- MnAu4 (I4/m): r2SCAN bulk modulus 142 GPa
- Cs4 Ir1 O4 (C2/m, No. 12): r2SCAN bulk modulus 27 GPa